Simulation summary

3R-BN, temperature: 300, carriers: holes, doping: 19 | r2SCAN | computed band gap of the bands used: 4.79 eV